formula	system	method	remark	average M–(μ_2-OH) bond length at the P− surface [Å]	average net Bader charge of 2-fold cation-coordinated OH at the negative polar surface [e]	average length of the bond from H2O to its 1 coordinating metal ion at the negative polar termination [Å]	avg. Bader partial charge of H2O (bound to 1 cation, negative polar surface) [e]
free-standing (001) slab of polar orthorhombic (Pca21) HfO2 with 8 cation layers	polar axis c, with 2 H2O taken up on each face and 1 × (H⁺ taken off on the positive face and H⁺ added on the negative face) per 26 Å² cell	r2SCAN+rVV10	not checked against measurements	2.18	-0.68	2.24	-0.02